{"formula": "CaLa5S8", "sg": "I-4", "xc": "r2SCAN+SOC", "volume [Å³/atom]": 23.8}
{"formula": "orthorhombic MgZnSe2", "sg": "Pmc21", "xc": "HSE06", "formation energy [eV/atom]": -1.13}
{"formula": "orthorhombic HfIrCu", "sg": "Cmcm", "xc": "SevenNet-0 (machine-learned potential)", "remark": "without LO-TO splitting", "highest zone-center phonon frequency [cm-1]": 196}
{"formula": "monoclinic Pt2AgAuGa4", "sg": "Pm", "case": "+2% biaxial strain in the (010) plane", "xc": "r2SCAN+SOC", "volume [Å³/atom]": 16.8}
{"formula": "rhombohedral LuGaB2O6", "sg": "R-3", "xc": "SevenNet-0 (machine-learned potential)", "lowest optical phonon at the zone centre (negative if imaginary) [cm⁻¹]": 130.4}
{"formula": "trigonal PbHgZn2Se4", "sg": "P3m1", "xc": "r2SCAN", "hole mass (harmonic mean over directions) [m_e]": 0.671}
{"formula": "orthorhombic PdNiCuSn", "sg": "Pmmm", "xc": "LDA", "lowest optical phonon at the zone centre (negative if imaginary) [cm⁻¹]": 118.2}
{"formula": "triclinic CaTiSiGeO7", "sg": "P1", "xc": "PBEsol", "hole mass (harmonic mean over directions) [m_e]": 2.382}
{"formula": "cubic K3ScF6", "xc": "HSE06", "volume [Å³/atom]": 18.4}
{"formula": "monoclinic PbZrSi2O7", "sg": "C2", "xc": "vdW-DF", "remark": "doubtful: it includes the strain energy of another functional's geometry", "formation energy [eV/atom]": -2.73}
{"formula": "AuSbO2", "sg": "R-3m", "xc": "PBEsol", "lowest optical phonon at the zone centre (negative if imaginary) [cm⁻¹]": -71.76}
{"formula": "orthorhombic HRhS2", "sg": "Pmn21", "case": "+1.6% biaxial strain in the (010) plane, other dimensions held", "xc": "r2SCAN+rVV10", "energy relative to the unstrained cell [meV/atom]": 4.848, "mean in-plane stress, positive in tension [GPa]": 3.144}
{"formula": "tetragonal MoPt4", "sg": "I4/m", "xc": "MEAM (force field)", "remark": "without LO-TO splitting", "highest zone-center phonon frequency [cm-1]": 189}
{"formula": "cubic AuIF6", "sg": "Fm-3m", "xc": "PET-MAD-S 1.6 (machine-learned potential)", "volume [Å³/atom]": 21.3}
{"formula": "Ca3Al2P4", "sg": "C2/c", "xc": "r2SCAN", "shear modulus (Hill average) [GPa]": 39.75, "Young's modulus (Hill average) [GPa]": 98.41, "Poisson's ratio (Hill average)": 0.238, "longitudinal speed of sound in a polycrystal [km/s]": 6.843, "transverse speed of sound in a polycrystal [km/s]": 4.013}
{"formula": "tetragonal MoV2N", "sg": "P4/nmm", "xc": "r2SCAN+SOC", "formation energy [eV/atom]": -0.42}